{"formula": "the gas-phase reaction SnH3 → SnH2 + H", "xc": "CCSD(T)//PBE0-D3(BJ)", "BDE_298 [kJ/mol]": 199.2}
{"formula": "gas-phase reaction BiMe2(OSiMe3) → BiMe2 + OSiMe3", "xc": "PBE0-D3(BJ)", "remark": "not checked against measurements", "BDE_298 [kJ/mol]": 310.0, "molar reaction entropy Δ_rS_m at 298 K and 1 bar [J/(mol K)]": 174}
{"formula": "gas-phase reaction AlH2Br → AlH2 + Br", "xc": "r2SCAN-D4//PBE0-D3(BJ)", "remark": "not checked against measurements", "BDE_298 [kJ/mol]": 426.7}
{"formula": "the gas-phase reaction GeI3 → GeI2 + I", "xc": "PBE0-D3(BJ)", "BDE_298 [kJ/mol]": 114.8, "molar reaction entropy Δ_rS_m at 298 K and 1 bar [J/(mol K)]": 125}
{"formula": "gas-phase reaction SnMe3(SiH3) → SnMe2(SiH3) + Me", "xc": "ωB97M-V//PBE0-D3(BJ)", "BDE_298 [kJ/mol]": 285.4, "reaction free energy at 298 K and 1 bar [kJ/mol]": 236, "reaction free energy at 500 K and 1 bar [kJ/mol]": 202, "reaction free energy at 700 K and 1 bar [kJ/mol]": 168}
{"formula": "the gas-phase reaction AsH2(iBu) → AsH2 + iBu", "xc": "PBE0-D3(BJ)", "BDE_298 [kJ/mol]": 249.6, "molar reaction entropy Δ_rS_m at 298 K and 1 bar [J/(mol K)]": 174}
{"formula": "gas-phase reaction ZnMe(iBu) → ZnMe + iBu", "xc": "r2SCAN-D4//PBE0-D3(BJ)", "remark": "the same calculation in ωB97M-V missed its lab check", "BDE_298 [kJ/mol]": 269.1}
{"formula": "gas-phase reaction SiF3(NH2) → SiF2(NH2) + F", "xc": "ωB97M-V//PBE0-D3(BJ)", "BDE_298 [kJ/mol]": 683.5, "reaction free energy at 298 K and 1 bar [kJ/mol]": 641, "reaction free energy at 500 K and 1 bar [kJ/mol]": 612, "reaction free energy at 700 K and 1 bar [kJ/mol]": 582}
{"formula": "gas-phase reaction WOCl4(NH3) → WOCl4 + NH3", "xc": "ωB97M-V//PBE0-D3(BJ)", "remark": "this method missed its lab check", "BDE_298 [kJ/mol]": 94.5, "reaction free energy at 298 K and 1 bar [kJ/mol]": 57, "reaction free energy at 500 K and 1 bar [kJ/mol]": 31, "reaction free energy at 700 K and 1 bar [kJ/mol]": 6}
{"formula": "the gas-phase reaction Cr(CO)5(CNMe) → Cr(CO)4(CNMe) + CO", "case": "CNMe: methyl isocyanide", "xc": "PBE0-D3(BJ)", "remark": "this method missed its lab check", "BDE_298 [kJ/mol]": 182.2, "molar reaction entropy Δ_rS_m at 298 K and 1 bar [J/(mol K)]": 182}
{"formula": "gas-phase reaction HfCp(OtBu)3 → HfCp(OtBu)2 + OtBu", "xc": "r2SCAN-D4//PBE0-D3(BJ)", "remark": "not checked against measurements", "BDE_298 [kJ/mol]": 452.5}
{"formula": "gas-phase reaction GeMe3I → GeMe3 + I", "xc": "ωB97M(2)//PBE0-D3(BJ)", "BDE_298 [kJ/mol]": 311.8}
{"formula": "gas-phase reaction ZrF4 → ZrF3 + F", "xc": "PBE0-D3(BJ)", "remark": "not checked against measurements", "BDE_298 [kJ/mol]": 638.2, "molar reaction entropy Δ_rS_m at 298 K and 1 bar [J/(mol K)]": 148}
{"formula": "gas-phase reaction Ti(NMe2)4(AsH3) → Ti(NMe2)4 + AsH3", "xc": "PBE0-D3(BJ)", "remark": "not checked against measurements; a ligand is only loosely held", "BDE_298 [kJ/mol]": 13.7, "molar reaction entropy Δ_rS_m at 298 K and 1 bar [J/(mol K)]": 128}
{"formula": "the gas-phase reaction Ti(nBu)Cl3 → TiCl3 + nBu", "xc": "ωB97M-V//PBE0-D3(BJ)", "remark": "unsure, as CCSD(T) disagrees", "BDE_298 [kJ/mol]": 197.0, "reaction free energy at 298 K and 1 bar [kJ/mol]": 141, "reaction free energy at 500 K and 1 bar [kJ/mol]": 102, "reaction free energy at 700 K and 1 bar [kJ/mol]": 62}
{"formula": "gas-phase reaction Mg(SMe)2 → Mg(SMe) + SMe", "xc": "CCSD(T)//PBE0-D3(BJ)", "remark": "not checked against measurements", "BDE_298 [kJ/mol]": 308.7}
{"formula": "gas-phase reaction Cr(CO)5(N2) → Cr(CO)5 + N2", "xc": "PBE0-D3(BJ)", "remark": "this method missed its lab check", "BDE_298 [kJ/mol]": 93.9, "molar reaction entropy Δ_rS_m at 298 K and 1 bar [J/(mol K)]": 149}
{"formula": "gas-phase reaction Ti(CH2SiMe3)(NMe2)3 → Ti(NMe2)3 + CH2SiMe3", "xc": "r2SCAN-D4//PBE0-D3(BJ)", "BDE_298 [kJ/mol]": 275.2}
{"formula": "gas-phase reaction MgCl(OEt) → MgCl + OEt", "xc": "ωB97M-V//PBE0-D3(BJ)", "remark": "not checked against measurements", "BDE_298 [kJ/mol]": 390.8, "reaction free energy at 298 K and 1 bar [kJ/mol]": 344, "reaction free energy at 500 K and 1 bar [kJ/mol]": 310, "reaction free energy at 700 K and 1 bar [kJ/mol]": 275}
{"formula": "gas-phase reaction HfEt(NMe2)3 → HfEt(NMe2)2 + NMe2", "xc": "ωB97M-V//PBE0-D3(BJ)", "remark": "not checked against measurements", "BDE_298 [kJ/mol]": 408.2, "reaction free energy at 298 K and 1 bar [kJ/mol]": 350, "reaction free energy at 500 K and 1 bar [kJ/mol]": 310, "reaction free energy at 700 K and 1 bar [kJ/mol]": 271}
{"formula": "gas-phase reaction BiH2(tBu) → BiH2 + tBu", "xc": "PBE0-D3(BJ)", "remark": "not checked against measurements", "BDE_298 [kJ/mol]": 163.0, "molar reaction entropy Δ_rS_m at 298 K and 1 bar [J/(mol K)]": 179}
{"formula": "gas-phase reaction SiH3(OH) → SiH2(OH) + H", "xc": "PBE0-D3(BJ)", "BDE_298 [kJ/mol]": 366.7, "molar reaction entropy Δ_rS_m at 298 K and 1 bar [J/(mol K)]": 121}
{"formula": "gas-phase reaction ZrCl3(OSiMe3) → ZrCl3 + OSiMe3", "xc": "ωB97M(2)//PBE0-D3(BJ)", "remark": "not checked against measurements", "BDE_298 [kJ/mol]": 565.3}
{"formula": "gas-phase reaction TiCl3(OMe) → TiCl2(OMe) + Cl", "xc": "ωB97M-V//PBE0-D3(BJ)", "BDE_298 [kJ/mol]": 368.6, "reaction free energy at 298 K and 1 bar [kJ/mol]": 321, "reaction free energy at 500 K and 1 bar [kJ/mol]": 289, "reaction free energy at 700 K and 1 bar [kJ/mol]": 257}
{"formula": "gas-phase reaction ScCl3(PMe3) → ScCl3 + PMe3", "xc": "r2SCAN-D4//PBE0-D3(BJ)", "remark": "not checked against measurements", "BDE_298 [kJ/mol]": 152.5}
{"formula": "gas-phase reaction GeH3(NEt2) → GeH3 + NEt2", "xc": "ωB97M(2)//PBE0-D3(BJ)", "remark": "not checked against measurements", "BDE_298 [kJ/mol]": 297.0}
{"formula": "gas-phase reaction Si(NHEt)(OMe)3 → Si(OMe)3 + NHEt", "xc": "CCSD(T)//PBE0-D3(BJ)", "remark": "not checked against measurements", "BDE_298 [kJ/mol]": 458.2}
{"formula": "gas-phase reaction Te(SiH3)Cl → TeCl + SiH3", "xc": "CCSD(T)//PBE0-D3(BJ)", "remark": "spin-orbit coupling is treated only roughly", "BDE_298 [kJ/mol]": 246.0}
{"formula": "gas-phase reaction Li(hfac) → Li + hfac", "case": "hfac: hexafluoroacetylacetonato", "xc": "r2SCAN-D4//PBE0-D3(BJ)", "remark": "not checked against measurements", "BDE_298 [kJ/mol]": 522.4}
{"formula": "gas-phase reaction CuCp → Cu + Cp", "xc": "r2SCAN-D4//PBE0-D3(BJ)", "remark": "not checked against measurements", "BDE_298 [kJ/mol]": 219.8}
{"formula": "the gas-phase reaction MoCl4(NH2) → MoCl3(NH2) + Cl", "xc": "CCSD(T)//PBE0-D3(BJ)", "BDE_298 [kJ/mol]": 239.8}
{"formula": "gas-phase reaction Si(OH)(OMe)3 → Si(OMe)3 + OH", "xc": "ωB97M-V//PBE0-D3(BJ)", "remark": "not checked against measurements", "BDE_298 [kJ/mol]": 579.5, "reaction free energy at 298 K and 1 bar [kJ/mol]": 532, "reaction free energy at 500 K and 1 bar [kJ/mol]": 500, "reaction free energy at 700 K and 1 bar [kJ/mol]": 469}